formula; symmetry; case; functional; remark; result
Cu (copper); No. 225; H-H pair (interstitial H), 108-site supercell; RPBE on rescaled r²SCAN geometries; not checked against measurements; binding energy (of the most stable configuration found, positive if they attract) 0.008 eV
4H-SiC; P63mc; La on Si's site, 4H polytype, quasi-cubic (k) Si site, charge -1, no free-carrier scattering, 1e20 defects/cm³, averaged over directions; PBEsol (partly with r²SCAN force constants) + T-matrix and Boltzmann transport; "the same calculation in r2SCAN missed its lab check on dopants that give free carriers; the defect's scattering is probably a little low; from a small supercell, whose images affect the defect strongly"; "reduction of the lattice thermal conductivity at 300 K 72 %; added thermal resistivity at 300 K 5.9 m K/kW"
β-silicon nitride; -; Sb on the N site (Sb_N), charge -3, spin 1/2, on the N site with 3 Si at a mean 1.74 Å, about C1 symmetry, nucleus: Si with 3 N at 1.78 to 1.84 Å and 1 Sb at 2.49 Å, 2.49 Å from the atom with the most spin; hybrid DFT (HSE06); this charge is never the stable one; "net spin on the atom (in its Voronoi cell) 0.149 electrons; net s spin on the atom (in its PAW sphere) 0.010 electrons; net p spin on the atom (in its PAW sphere) 0.029 electrons; net d spin on the atom (in its PAW sphere) 0.020 electrons"
amorphous In-Zn oxide (In:Zn = 1:3); -; Zn atom (bonded to 4 O at 1.94 to 2.07 Å), defect-free, quenched sample 3; LAK on r²SCAN geometries; "such values missed their lab check; a learned potential made the glass; the sign means little, as η is near 1"; quadrupole coupling C_Q of ⁶⁷Zn -21.6 MHz
α-aluminum oxide; -; vacancy-Cl pair (V_Al–Cl_O), charge +1, spin 1/2, about C1 symmetry, nucleus: O with 4 Al at 1.87 to 2.00 Å, 2.33 Å from the atom with the most spin; PBEsol on HSE06 geometries; the ground state is unsure; "isotropic ¹⁷O hyperfine coupling a -9.76 MHz; axial ¹⁷O hyperfine coupling b (A∥ = a + 2b) -11.4 MHz; quadrupole coupling eQVzz/h of ¹⁷O 2.14 MHz; net spin on the atom (in its Voronoi cell) 0.068 electrons"
parallel-aligned MoSe₂ bilayer undergoing in-plane interlayer translation from AbA BcB to AbA CaC registry; -; under a vertical pressure of 2 GPa, sites lettered from the bottom, anions in capitals; rev-vdW-DF2; "the same calculation in r2SCAN+rVV10 missed its lab check; sensitive to the choice of valence shells"; width of a shear domain wall (Frenkel-Kontorova model) 2.79 nm
otherwise clean silicon(111)-2×2 with adatoms; -; reaction CH3* + H* → CH4(g) (recombinative desorption) at an adatom and the nearest rest atom (Si-CH3 and Ge-H), 1.54 nm² cell; transition-state theory on rev-vdW-DF2//r²SCAN+rVV10; r2SCAN+rVV10 missed its lab check on barriers; "log10 of the rate constant of crossing the barrier in s⁻¹ (400 °C) -5.3; log10 of the rate constant of crossing the barrier in s⁻¹ (600 °C) -0.5; log10 of the rate constant of crossing the barrier in s⁻¹ (800 °C) 2.6; log10 of the rate constant of crossing the barrier in s⁻¹ (1000 °C) 4.7"
a-In–Ga–Zn–O with cation ratio In:Ga:Zn = 1:1:4; -; Zn atom (bonded to 4 O at 1.90 to 2.02 Å), defect-free, quenched sample 1; HSE06 on r²SCAN geometries; "such values missed their lab check; a learned potential made the glass"; quadrupole coupling C_Q of ⁶⁷Zn -18.6 MHz